Calculated properties

Q: What does SCAN give for ScGa3C [Pm-3m]?
A: The volume is 16 Å^3/atom.

Q: What does PBE+D3(BJ) give for TaSbCl [P3m1] (at 6 GPa)?
A: The volume is 20 Å^3/atom.